{"compound": "LaAu₄Pd", "space_group": "F4̄3m", "method": "PBEsol", "density of states within about 0.2 eV of the Fermi level [states/eV per atom]": 0.531, "shear modulus (Hill average) [GPa]": 42.35, "Young's modulus (Hill average) [GPa]": 115.2, "elastic constant C11 [GPa]": 186.8, "elastic constant C12 [GPa]": 112.8, "elastic constant C44 [GPa]": 46.32}
{"compound": "Ti₂S", "space_group": "P3̄m1", "method": "LAK", "density of states within about 0.2 eV of the Fermi level [states/eV per atom]": 0.396, "mean Fermi velocity [10⁵ m/s]": 2.602}